Calculated properties

RPBE//rev-vdW-DF2 run on MoOF2* → MoF2* + O* on Mo(321) finished: activation energy (Ea) relative to the adsorbed reactant state = 0.43 eV
rev-vdW-DF2 run on the reaction CH3C(C)CH3* → CH3C(C)CH2* + H* on Ru(10-11) (remark: this method missed its lab check) finished: activation energy (Ea) relative to the adsorbed reactant state = 0.28 eV
RPBE//rev-vdW-DF2 run on the reaction CHF2* → CF2* + H* on Ir(211) (remark: the saddle is mainly another motion than the bond's breaking) finished: activation energy (Ea) relative to the adsorbed reactant state = 0.19 eV
r2SCAN+rVV10//rev-vdW-DF2 run on OSiO* → SiO* + O* on Rh(211) (remark: the same calculation in rev-vdW-DF2 missed its lab check; the slab's lower magnetic state isn't used) finished: activation energy (Ea) relative to the adsorbed reactant state = 1.61 eV